- clean (001) face of ZrO$_2$ in the monoclinic phase, surface Zr atom (bonded to 6 O; 0.9 Å below the adsorbate-free surface's top heavy atom) beside reacted SiMe3Cl (split into C3H9Si (on O) and Cl (on Zr)), coverage 0.93 per nm²: HSE06 ΔSCF on r2SCAN+rVV10 geometries (remark: its lab check passed, but had no case like this; the surface is metastable, as it has a lower form; other products may be lower; less sure for a transition metal in a compound) Zr 3d5/2 binding energy shift relative to the substrate peak 0.01 eV